[r²SCAN+rVV10] methylated silica glass (SiCOH) with three Si atoms per methyl group (simulation cell Si30C10O55H30), reaction Si-CH3 + H2S → Si-SH + CH4 of one molecule with one Si-CH3 bond, at one 1.84 Å bond picked for a low transition state, with the attacked Si bonded to 3 O and 1 C, and the leaving C to 3 H and 1 Si at angles of 111°, 111° and 111° to the bond, with the molecule beside it, before it reacts (remark: the glass is a bond-switching model): Bader charge of the attacked Si = 3.16 e, Bader charge of the leaving C = -0.75 e, Bader charge of the molecule's S = 0.05 e, Bader charge of the transferred H = -0.01 e
[r²SCAN+rVV10] hydrogenated a-SiCN containing 21 atom % H (Si46N32C26H28 supercell), reaction Si-N + HCl → Si-Cl + H-N of one molecule with one Si-N bond, at one 1.73 Å bond picked as typical, with the attacked Si bonded to 1 H, 2 N and 1 C, and the leaving N to 3 Si at angles of 123° and 126° to the bond, in the product (remark: the glass is a bond-switching model; other bonds change too; the molecule splits at another bond first; the attacked bond doesn't fully break): Bader charge of the attacked Si = 2.88 e, Bader charge of the leaving N = -2.06 e, Bader charge of the molecule's Cl = -0.79 e, Bader charge of the transferred H = 0.44 e